DFT results

Compound	Space group	Case	Method	Remark	Result
TaRuCu2	I4/mmm	(100) surface, 3.6 Å film	HSE	doubtful: it includes the strain energy of another functional's geometry	surface energy σ 2.16 J m⁻²
La2Pd6Sn	P-3	neutral Pd interstitial, 27-atom cell, from the pure elements	GGA-PBEsol	-	formation energy 0.98 eV
Ba2SnGe	Amm2	(010) surface, 10.3 Å film	GGA-PBEsol	-	surface energy σ 0.75 J m⁻²
Sn2Ge9Si	P3m1	Sb dopant on a Ge site (site 7 of 9), 1 in 36	optB88-vdW	doubtful: it includes the strain energy of another functional's geometry	substitutional energy 0.29 eV
MgMnF4 (magnesium manganese fluoride)	C2/c	(001)-oriented surface, 5.5 Å film	GGA-PBEsol	-	conduction band minimum below the vacuum level 3.02 eV
intermetallic Ta3Cr8Ga	P3m1	neutral Ta vacancy defect (next to 12 Cr, 3 Ga and 1 Ta), 36-atom cell, from the pure elements	r²SCAN	-	formation energy 5.21 eV
RbKCd2As2 (rubidium potassium cadmium arsenide)	P-3m1	neutral Rb vacancy defect, 24-atom cell, from the pure elements	rSCAN	doubtful: it includes the strain energy of another functional's geometry	formation energy 2.16 eV
Ba3InS4Cl	I4/mcm	neutral Ba vacancy defect (10-fold site), 36-atom cell	GGA-PBEsol	doubtful: the moment doesn't fit the electron count, so bands are partly filled on this k-mesh	total spin magnetic moment of the cell 0.749 μ_B; largest atomic spin magnetic moment 0.041 μ_B
PbSnSe2 (lead tin selenide)	-	two-dimensional (2D) nanosheet	r²SCAN+rVV10	doubtful	conduction band minimum below the vacuum level 5.01 eV
RhAu7	Fm-3m	Ga substituting for Au (next to 12 Au), 1 in 28	HSE	-	substitutional energy -0.59 eV
intermetallic YRh3Cu2	P6/mmm	neutral Cu-on-Rh antisite defect, 36-atom cell, from the pure elements	HSE	doubtful: it includes the strain energy of another functional's geometry	formation energy -0.17 eV
Nb2Co2SiGe	P-4m2	-	r²SCAN	-	Debye characteristic temperature from elastic data 523.6 K